Computed values

r2SCAN+rVV10 run on bare CaO(100), top Ca atom (originally bonded to 5 O) carrying 2 Cl and 1 py (the surface has 2 H on its O atoms; py = pyridine), 1.37 nm² cell (remark: a state may be metastable) finished: q_Bader(Ca) = 1.58 e, total Bader charge of the ligands = -1.64 e, outward relaxation of the Ca atom = 0.63 Å, minimum bond length of the Ca atom to the surface = 2.29 Å, number of remaining Ca–surface bonds = 4
r2SCAN+rVV10 run on monoclinic diarsenic triselenide (P2_1/c, #14), Ca-for-As substitution, occupying 4e with 3 Se neighbours at an average 2.42 Å finished: Bader charge on Ca for defect charge state q = +3 = 1.53 e, Bader charge on Ca for defect charge state q = +1 = 1.50 e, Bader charge on Ca for defect charge state q = -1 = 1.49 e